| compound | symmetry | system | theory | remark | result |
|---|---|---|---|---|---|
| cubic RbCs2AsF6 | Fm-3m | biaxially strained by +1.2% in the (110) plane | DFT (r2SCAN) | - | volume 21.2 Å³/atom |
| cubic RhZr3 | Pm-3n | - | DFT-PBEsol | - | volume 19.3 Å³/atom |
| RaSr4O5 | C2/m | - | DFT (r2SCAN) | - | mean distance from the Ra site to its 6 nearest neighbours 2.765 Å |
| Ba2GaNbO6 | P4/mmm | - | r2SCAN+D3(BJ)-ATM | doubtful | hole mass (harmonic mean over directions) 1.458 m_e |